First-principles data

1. interstitial oxygen near the interface between amorphous ZrO$_2$ and the underlying amorphous Al$_2$O$_3$, at a depth of 2.7 Å in amorphous ZrO$_2$ from interface 1, bonded to 1 Al + 1 O for q = +2 and to 3 Al for q = -2: HISS (remark: one site in one model; a metastable level in HSE06; includes a wider rearrangement of the stack; the defect moves or rebonds away from this site; not converged with the cell's size; its depth differs with its charge; the same calculation in HSE06 missed its lab check) E$_t$ − E$_v$ (0/-1), a-ZrO$_2$ 2.89 eV